Crystal	Symmetry	System	Method	Formation energy [eV]
Ba2PdZn3Ga4	P-4m2	neutral Pd-on-Zn antisite (4-fold site), 30-atom cell, from the pure elements	PET-MAD-S 1.6 (machine-learned potential)	-0.82
tetragonal Ru3IrCu2Al6	P4/mmm	V_Ir^× center, 48-atom supercell, referenced to the pure elements	r²SCAN	1.58